Calculated properties

α-cristobalite SiO2(101) surface with 4.9 single silanol groups per nm², band of the bend of OH bonded to Hf and Si (the lower in wavenumber of 2 such; one mode per cell) at the reacting site after the step Ta-O-H* + HfCl4 → Ta-O-HfCl3* + HCl (earlier: TaCl5 binds at O-H and loses Cl as HCl, then H2O replaces the grafted group's Cl with OH, releasing HCl (four times)), lateral cell size 1.6 nm² by rev-vdW-DF2 (remark: such values missed their lab check in r2SCAN+rVV10; the product may have lower forms; less sure, as it couples to atoms that were held) -> harm. freq. 538 cm-1